First-principles data

Within DFT-HSE06, MgCdSi2P4 (space group I-4) is found to have a N_v*K* for holes (HSE06) of 1.0, a HSE06 hole effective mass along the lightest direction of 0.47 m_0, a HSE06-calculated hole mass m_h along the highest-mass direction of 0.65 m_0, a smallest HSE06-calculated vertical energy distance from the hole band to the next band near the VB edge of 0.16 eV, an assured N_v*K* for holes (HSE06) of 1.0 and an assured m*_DOS,h (HSE06) of 0.55 m_0.